First-principles data

In2AlGaAs4 [Pm, #6], under biaxial strain of +1.5% in the (010) plane by PBE -> distance from In to its farthest first-shell neighbor 2.698 Å, strain perpendicular to the (010) plane -0.919 %
In3GaN4 [Cm, #8], under biaxial strain of -1.2% in the (001) plane by PBE -> distance from In to its farthest first-shell neighbor 2.218 Å, strain perpendicular to the (001) plane 1.047 %